MS2 run on NbTaLi8K2O10 (P1, no. 1) (remark: doubtful: it includes the strain energy of another functional's geometry) finished: energy of mixing from KLi4NbO5 and KLi4TaO5 in the P-1 structure = -0.067 meV/atom